| compound | symmetry | method | result |
|---|---|---|---|
| AuSmBaTe3 | No. 63 | r²SCAN+rVV10 | n-type DOS effective mass 1.0 m0; effective density of states in the conduction band at 300 K 2.5e+19 cm⁻³; energy offset of the second conduction band from the first 0.09 eV; hole effective mass mp* 0.36 m0; density of states effective mass of holes 0.42 m0; effective DOS Nv (T = 300 K) 6.9e+18 cm⁻³ |
| RhAg3Cl6 | No. 14 | r2SCAN meta-GGA | n-type DOS effective mass 3.4 m0; effective density of states in the conduction band at 300 K 1.6e+20 cm⁻³; energy offset of the second conduction band from the first 0.00 eV; hole effective mass mp* 2.0 m0; density of states effective mass of holes 2.0 m0; effective DOS Nv (T = 300 K) 7e+19 cm⁻³ |
| LiMg2OsH7 | P63/mmc | r2SCAN meta-GGA | n-type DOS effective mass 2.0 m0; effective density of states in the conduction band at 300 K 7.1e+19 cm⁻³; energy offset of the second conduction band from the first 0.45 eV; hole effective mass mp* 4.1 m0; density of states effective mass of holes 7.3 m0; effective DOS Nv (T = 300 K) 4.9e+20 cm⁻³ |
| C10H8F2O2 | No. 1 | r²SCAN+rVV10 | n-type DOS effective mass 3.2 m0; effective density of states in the conduction band at 300 K 1.4e+20 cm⁻³; energy offset of the second conduction band from the first 0.18 eV; hole effective mass mp* 16 m0; density of states effective mass of holes 9.6 m0; effective DOS Nv (T = 300 K) 7.4e+20 cm⁻³ |
| InK2RbI4 | No. 10 | r²SCAN+rVV10 | n-type DOS effective mass 0.75 m0; effective density of states in the conduction band at 300 K 1.6e+19 cm⁻³; energy offset of the second conduction band from the first 0.60 eV; hole effective mass mp* 2.9 m0; density of states effective mass of holes 6.4 m0; effective DOS Nv (T = 300 K) 4e+20 cm⁻³ |
| Sn3Li4S8 | No. 166 | r2SCAN meta-GGA | n-type DOS effective mass 0.74 m0; effective density of states in the conduction band at 300 K 1.6e+19 cm⁻³; energy offset of the second conduction band from the first 0.00 eV; hole effective mass mp* 1.5 m0; density of states effective mass of holes 6.6 m0; effective DOS Nv (T = 300 K) 4.2e+20 cm⁻³ |
| C11H7Cl2NS | P21 | r²SCAN+rVV10 | n-type DOS effective mass 4.7 m0; effective density of states in the conduction band at 300 K 2.6e+20 cm⁻³; energy offset of the second conduction band from the first 0.07 eV; hole effective mass mp* 7.2 m0; density of states effective mass of holes 13 m0; effective DOS Nv (T = 300 K) 1.1e+21 cm⁻³ |
| LaRbTe2O8 | No. 15 | r2SCAN meta-GGA | n-type DOS effective mass 0.65 m0; effective density of states in the conduction band at 300 K 1.3e+19 cm⁻³; energy offset of the second conduction band from the first 0.94 eV; hole effective mass mp* 6.3 m0; density of states effective mass of holes 9.7 m0; effective DOS Nv (T = 300 K) 7.6e+20 cm⁻³ |
| meisserite (Na5UO2(HSO4)(SO4)3·H2O) | - | r2SCAN meta-GGA | n-type DOS effective mass 36 m0; effective density of states in the conduction band at 300 K 5.5e+21 cm⁻³; energy offset of the second conduction band from the first 0.00 eV; hole effective mass mp* 13 m0; density of states effective mass of holes 11 m0; effective DOS Nv (T = 300 K) 9.2e+20 cm⁻³ |
| Pu2UTl2Se6 | No. 12 | r²SCAN+rVV10 | n-type DOS effective mass 1.5 m0; effective density of states in the conduction band at 300 K 4.7e+19 cm⁻³; spacing of the two lowest conduction bands in the spin channel of the CBM 0.08 eV; separation between the spin-up and spin-down conduction band minima 1.04 eV; hole effective mass mp* 1.4 m0; density of states effective mass of holes 1.6 m0 |
| cesium manganese ferrocyanide | No. 225 | r2SCAN meta-GGA | n-type DOS effective mass 8.2 m0; effective density of states in the conduction band at 300 K 5.9e+20 cm⁻³; spacing of the two lowest conduction bands in the spin channel of the CBM 0.00 eV; separation between the spin-up and spin-down conduction band minima 0.87 eV; hole effective mass mp* 8.1 m0; density of states effective mass of holes 15 m0 |
| C21H14F2O2 | No. 2 | r²SCAN+rVV10 | n-type DOS effective mass 6.1 m0; effective density of states in the conduction band at 300 K 3.7e+20 cm⁻³; energy offset of the second conduction band from the first 0.01 eV; hole effective mass mp* 4.0 m0; density of states effective mass of holes 6.3 m0; effective DOS Nv (T = 300 K) 3.9e+20 cm⁻³ |
| Cr2NbV3P6O24 | No. 1 | r²SCAN+U | n-type DOS effective mass 21 m0; effective density of states in the conduction band at 300 K 2.4e+21 cm⁻³; spacing of the two lowest conduction bands in the spin channel of the CBM 0.06 eV; separation between the spin-up and spin-down conduction band minima 0.00 eV; hole effective mass mp* 26 m0; density of states effective mass of holes 9.8 m0 |
| NpScK2Te4 | No. 10 | r²SCAN+rVV10 | n-type DOS effective mass 1.2 m0; effective density of states in the conduction band at 300 K 3.2e+19 cm⁻³; spacing of the two lowest conduction bands in the spin channel of the CBM 0.03 eV; hole effective mass mp* 0.67 m0; density of states effective mass of holes 1.8 m0; effective DOS Nv (T = 300 K) 6.1e+19 cm⁻³ |
| CrCu2KCl8 | No. 2 | r²SCAN+U+rVV10 | n-type DOS effective mass 15 m0; effective density of states in the conduction band at 300 K 1.5e+21 cm⁻³; spacing of the two lowest conduction bands in the spin channel of the CBM 0.02 eV; hole effective mass mp* 4.5 m0; density of states effective mass of holes 7.1 m0; effective DOS Nv (T = 300 K) 4.7e+20 cm⁻³ |
| CaLaAgTe3 | P21/m | r²SCAN+rVV10 | n-type DOS effective mass 0.54 m0; effective density of states in the conduction band at 300 K 9.9e+18 cm⁻³; energy offset of the second conduction band from the first 0.27 eV; hole effective mass mp* 0.62 m0; density of states effective mass of holes 1.4 m0; effective DOS Nv (T = 300 K) 4.1e+19 cm⁻³ |
| Ta2Mn2O7 | No. 12 | r²SCAN+U | n-type DOS effective mass 3.1 m0; effective density of states in the conduction band at 300 K 1.3e+20 cm⁻³; spacing of the two lowest conduction bands in the spin channel of the CBM 0.07 eV; hole effective mass mp* 11 m0; density of states effective mass of holes 16 m0; effective DOS Nv (T = 300 K) 1.5e+21 cm⁻³ |
| RuAcO4Cl | No. 12 | r2SCAN meta-GGA | n-type DOS effective mass 13 m0; effective density of states in the conduction band at 300 K 1.1e+21 cm⁻³; spacing of the two lowest conduction bands in the spin channel of the CBM 0.00 eV; hole effective mass mp* 7.9 m0; density of states effective mass of holes 7.0 m0; effective DOS Nv (T = 300 K) 4.7e+20 cm⁻³ |
| AlMgAgCl6 | No. 163 | r2SCAN meta-GGA | n-type DOS effective mass 0.38 m0; effective density of states in the conduction band at 300 K 6e+18 cm⁻³; energy offset of the second conduction band from the first 1.16 eV; hole effective mass mp* 1.4 m0; density of states effective mass of holes 7.9 m0; effective DOS Nv (T = 300 K) 5.5e+20 cm⁻³ |
| ThSrCs2Se4 | No. 10 | r²SCAN+rVV10 | n-type DOS effective mass 0.79 m0; effective density of states in the conduction band at 300 K 1.8e+19 cm⁻³; energy offset of the second conduction band from the first 0.92 eV; hole effective mass mp* 1.0 m0; density of states effective mass of holes 1.3 m0; effective DOS Nv (T = 300 K) 3.7e+19 cm⁻³ |
| PaMg2K3S6 | No. 12 | r2SCAN meta-GGA | n-type DOS effective mass 25 m0; effective density of states in the conduction band at 300 K 3.2e+21 cm⁻³; energy offset of the second conduction band from the first 0.18 eV; hole effective mass mp* 1.7 m0; density of states effective mass of holes 3.4 m0; effective DOS Nv (T = 300 K) 1.6e+20 cm⁻³ |
| CoCu2F9 | No. 12 | r²SCAN+U | n-type DOS effective mass 3.4 m0; effective density of states in the conduction band at 300 K 1.6e+20 cm⁻³; spacing of the two lowest conduction bands in the spin channel of the CBM 0.22 eV; hole effective mass mp* 14 m0; density of states effective mass of holes 9.1 m0; effective DOS Nv (T = 300 K) 6.8e+20 cm⁻³ |
| Tl2Pb2Se3 | C2/m | r²SCAN+rVV10 | n-type DOS effective mass 0.36 m0; effective density of states in the conduction band at 300 K 5.3e+18 cm⁻³; energy offset of the second conduction band from the first 1.22 eV; hole effective mass mp* 0.23 m0; density of states effective mass of holes 0.22 m0; effective DOS Nv (T = 300 K) 2.6e+18 cm⁻³ |
| MoTmBa2O6 | No. 139 | r²SCAN+U | n-type DOS effective mass 2.1 m0; effective density of states in the conduction band at 300 K 7.4e+19 cm⁻³; spacing of the two lowest conduction bands in the spin channel of the CBM 0.18 eV; hole effective mass mp* 4.1 m0; density of states effective mass of holes 4.5 m0; effective DOS Nv (T = 300 K) 2.4e+20 cm⁻³ |